First-principles data

Within DFT-HSE06, the Cd_Ga–F_N center in wurtzite gallium nitride in No. 186 (charge 0, spin 1/2, about C1 symmetry, nucleus: Cd with 3 N at 2.15 to 2.18 Å and 1 F at 2.36 Å, part of the defect, 3.13 Å from the atom with the most spin) (remark: this charge is never the stable one; the isotropic part lacks core polarization) is found to have a ¹¹¹Cd principal hyperfine coupling of smallest magnitude of -563 MHz, an intermediate-magnitude principal value of the ¹¹¹Cd hyperfine tensor of -567 MHz and a ¹¹¹Cd principal hyperfine coupling of largest magnitude of -672 MHz.